Simulation summary

compound & symmetry & case & theory & remark & isotropic part of the ²⁹Si hyperfine tensor [MHz] & b(²⁹Si) (A∥ = a + 2b) [MHz] \\
\hline
beta-silicon nitride & - & Al(Si) center, charge 0, spin 1/2, about Cs symmetry, nucleus: Si with 4 N at 1.72 to 1.77 Å, 1.77 Å from the atom with the most spin, mean of 2 alike & DD-PBE0 on HSE06 geometries & the isotropic part lacks core polarization & 25.0 & 0.20 \\
silicon-I & - & Y(i) center, charge +1, spin 1, about C3v symmetry, nucleus: Si with 4 Si at 2.33 to 2.50 Å and 1 Y at 2.87 Å, 2.87 Å from the atom with the most spin, mean of 3 alike & HSE06 hybrid DFT & the ground state is unsure; the isotropic part lacks core polarization & -2.85 & -4.96 \\
α-quartz silicon dioxide & - & Cu(Si) center, charge +1, spin 2, about C2 symmetry, nucleus: Si with 4 O at 1.60 to 1.65 Å, 3.08 Å from the atom with the most spin, mean of 2 alike & r2SCAN on HSE06 geometries & a lower, rearranged state exists; the isotropic part lacks core polarization & 4.86 & -0.42 \\
orthorhombic disilicon dinitride oxide & Cmc2_1 & Zn(Si) center, charge -1, spin 1/2, about C1 symmetry, nucleus: Si with 1 O at 1.62 Å and 3 N at 1.71 to 1.73 Å, 1.73 Å from the atom with the most spin, the lower in isotropic coupling's size of 2 such & HSE06 hybrid DFT & the isotropic part lacks core polarization & 27.7 & 0.32 \\
4H-silicon carbide & - & (Vac(C)–Vac(Si)) defect complex, 4H polytype, charge -3, spin 1/2, on the hexagonal site of C and the quasi-cubic site of Si, about Cs symmetry, nucleus: Si with 4 C at 1.88 Å, 3.06 Å from the atom with the most spin, mean of 2 alike & PBEsol on HSE06 geometries & the isotropic part lacks core polarization & -23.3 & -1.97 \\